Calculated properties

InVBr₂F in P4/mmm, tetragonal by r2SCAN+U → largest magnetic moment from the spin density integrated over an atomic sphere 2.20 μB
bismuth nickel indium oxide (Bi₂NiInO₆) in Pc, monoclinic by r2SCAN+U → 6s orbital population per Bi atom (occupied states) 1.7, occupied Bi 6s band centre relative to the VBM -8.54 eV, 6p orbital population per Bi atom (occupied states) 1.3, occupied Bi 6p band centre relative to the VBM -4.08 eV, 3d orbital population per Ni atom (occupied states) 8.2, occupied Ni 3d band centre relative to the VBM -3.06 eV
Ir₂CuAl₈ intermetallic in Immm, orthorhombic by r2SCAN → CIELAB lightness L* 79, CIELAB red-green coordinate a* 3, yellowness (b*) -3, C*_ab 4
inverse spinel CoGa₂O₄ in Imma, orthorhombic by r2SCAN+U shifted to the HSE06 gap → theoretical energy difference ΔE (absorption onset minus band gap) 1.29 eV, direct absorption onset at α = 10 μm⁻¹ 4.67 eV, linear absorption coefficient (direct transitions, 589 nm) 0.00 per μm, ideal solar cell efficiency η (thickness L = 0.5 μm, direct absorption) 1.0 %